Crystal; Symmetry; Case; Functional; Remark; Result
CSi3; P3m1, #156; +0.5% uniaxial strain along [0001]; GGA-PBE; -; average transverse strain -0.126 %
ordered GeS0.5Se0.5; R-3m, #166; -; GGA-PBE; -; B_0 61 GPa
ordered Cd0.5Hg0.5Se; P-4m2, #115; -4.5% biaxial strain in the (001) plane; GGA-PBE; -; lowest optical phonon frequency at Γ (imaginary shown as negative) 21.80 cm-1
MnCoPdNi; Pmm2, #25; -; revPBE; -; "density of states N(E) averaged over approximately E_F ± 0.2 eV 0.711 states/eV per atom; mean Fermi velocity ⟨v_F⟩ 3.140 10⁵ m/s; spin polarization around the Fermi energy -49.75 %; maximum site-projected spin moment 3.387 μB"
barium magnesium niobate; P-3m1, #164; at 5 GPa; r²SCAN; doubtful; hole effective mass m_h* harmonically averaged over directions 1.263 m₀
double perovskite Cs2CuBiCl6; Fm-3m; -; GGA-PBEsol; -; CBM effective mass 0.38 m₀
ordered In0.5Ga0.5Se0.5Te0.5; R3m, #160; -; PBE+D3(BJ); -; lowest optical phonon frequency at Γ (imaginary shown as negative) 40.96 cm-1
ordered In0.6Ga0.2Al0.2As; R3m, #160; on the lattice of In3GaAlP5; r²SCAN; -; CBM effective mass 0.09 m₀
ordered HfS1.5Se0.5; P3m1, #156; -; DFT-LDA; -; volume 21.2 Å^3/atom
SbGaNAs; Pm; -; GGA-PBEsol; -; E_f 0.08 eV atom⁻¹
double perovskite Cs2AgInF6; Fm-3m, #225; +3% uniaxial strain along [001]; GGA-PBEsol; -; CBM effective mass 0.43 m₀
SrPbAsBr; Pmm2; on the lattice of SrPbAsI; HSE06@PBE; -; theoretical bandgap energy 0.70 eV